DFT results

formula & space group & theory & remark & mixing enthalpy with respect to C2/m InSe2 and C2/m AlSe2 [meV atom⁻¹] \\
\hline
AlIn3Se8 & Cm & PBEsol+D3(BJ) & doubtful: it includes the strain energy of another functional's geometry & 16.07 \\
AlInSe4 & C2/m & optPBE-vdW & doubtful: the cell and its end members may not have kept one structure & 21.66 \\